At the PBEsol level, PaAs [Fm-3m] shows a net magnetization of 0.00 μ_B/atom.
At the r2SCAN level, the (100) face of Cu2AgO4 [C2/m] shows a surface formation energy of 0.27 J m-2.
At the r²SCAN+rVV10 level, Ti2KOTe2 [P4/mmm] shows a maximum local magnetic moment of 0.64 μ_B, a μ0M of 0.00 T, an unsigned degree of spin polarisation at EF of 0.00 % and a lowest energy among non-FM spin configurations, referenced to FM of -61 meV per magnetic atom.
According to r2SCAN, antiperovskite BiMg3N (elements: metals) has a formation energy E_f of the most favorable swap defect between two different elements of 5.88 eV.
According to r²SCANh, PdBaSe [Cmcm] has an E_form of -1.47 eV atom⁻¹.
At the PBE0 level, Sc2Ba2O5 [Ima2] shows a calculated bandgap of 5.03 eV.
In the lab, CdGa2Se4 (defect chalcopyrite, I-4) shows a density of 5.32 g/cm³. According to r²SCAN+rVV10, cadmium gallium selenide [R3] has a volumetric mass density of 4.98 g cm⁻³, an E_compound − E_competing phases of 27 meV per atom and a cohesive energy of the solid of 3.31 eV atom⁻¹.
At the r2SCAN level, BeTiB [P6_3/mmc] shows an E_form of -0.60 eV atom⁻¹.